Computed values

Q: What does PBEsol on r²SCAN+rVV10 geometries give for an unsupported 8-cation-layer ZrO<sub>2</sub> (111) slab cleaved from the centrosymmetric orthorhombic Pbcn phase (indexing cell: 5.0 × 5.6 × 5.2 Å, adsorbates: none) (remark: not checked against measurements)?
A: The E<sub>rel</sub> of the parent crystal (reference: bulk monoclinic P21/c) is 159.5 meV per cation.

Q: What does LDA on r²SCAN+rVV10 geometries give for a free-standing (112) film of 8 cation layers cut from tetragonal (P42/nmc) HfO2 (indexed on a 3.6 × 3.6 × 5.2 Å cell, with 1 HCl taken up on each face per 36 Å² cell) (remark: not checked against measurements)?
A: The E<sub>rel</sub> of the parent crystal (reference: bulk monoclinic P21/c) is 114.6 meV per cation.

Q: What does PBEsol on r²SCAN+rVV10 geometries give for a free-standing (100) film of 8 cation layers cut from tetragonal (P42/nmc) Hf0.5Zr0.5O2 (indexed on a 3.6 × 3.6 × 5.2 Å cell, Hf and Zr in alternate planes, 1×2 cell, bare) (remark: not checked against measurements)?
A: The E<sub>rel</sub> of the parent crystal (reference: bulk monoclinic P21/c) is 106.7 meV per cation.